Computed values

Calculations on an O atom (bonded to 1 Si at 1.64 Å and 1 Al at 1.68 Å with an angle of 129°; 3.5 Å from the defect's centre; 0.7 Å into the amorphous SiO2 from the interface) at interstitial H (charge +1; 1.5 Å into the amorphous SiO2 from the interface) in a stack of Al2O3 on SiO2 (both amorphous) with r2SCAN ΔSCF on HSE06 geometries (remark: atoms' shifts narrowly missed their lab check; one small model of the interface; includes a wider rearrangement of the stack; includes this model's interface dipole; not converged with the cell's size) yield an O 1s BE shift (reference: mean peak position inside the amorphous Al2O3, defect absent) of 0.28 eV.
Calculations on AsH3 on unpassivated, bare Rh(111) (adsorbed without dissociation, 1.01/nm²) with RPBE (remark: the same calculation in r2SCAN+rVV10 missed its lab check; at best metastable, as a reacted form is lower in r2SCAN+rVV10) yield an adsorption energy (negative if bound) of -0.74 eV.